Calculated properties

We ran r²SCAN on trigonal hafnium zirconium oxide (HfZrO2) [P321, trigonal] and found that its mass density is 9.898 g/cc, its mean distance to the closest neighbouring atom is 2.171 Å, its lattice parameter a is 5.247 Å, its cell length c is 6.369 Å, its mean separation ⟨d⟩ between zirconium and its 3 closest neighbors is 2.214 Å and its mean separation ⟨d⟩ between hafnium and its 3 closest neighbors is 2.204 Å.